DFT results

Task: estimate the MACE-MPA-0 (machine-learned potential) result for Hf2MoCoIr2Si3 (Amm2).
Answer: min. optical phonon freq. at Γ (imag. as negative) 80.58 cm^-1

Q: What does GGA-PBEsol give for Hf2CrZn (P4/mmm)?
A: The min. optical phonon freq. at Γ (imag. as negative) is 91.09 cm^-1.

Task: estimate the SevenNet-0 (machine-learned potential) result for Ir5Al7 (P3m1).
Answer: min. optical phonon freq. at Γ (imag. as negative) 23.45 cm^-1

Q: What does r²SCAN give for hafnium silicate (F-43m)?
A: The min. optical phonon freq. at Γ (imag. as negative) is 44.21 cm^-1.

Task: estimate the PET-MAD-S 1.6 (machine-learned potential) result for HgPb3S3Se (Pmmm).
Answer: min. optical phonon freq. at Γ (imag. as negative) -33.29 cm^-1

Q: What does GGA-PBEsol give for Ti4Ge2SnPb (P2/m)?
A: The min. optical phonon freq. at Γ (imag. as negative) is 39.67 cm^-1.

Task: estimate the MACE-MPA-0 (machine-learned potential) result for Co2AlPb2 (P-3m1).
Answer: min. optical phonon freq. at Γ (imag. as negative) 53.46 cm^-1

Q: What does SevenNet-l3i5 (machine-learned potential) give for Be2Si2NAs3 (C2)?
A: The min. optical phonon freq. at Γ (imag. as negative) is 116.3 cm^-1.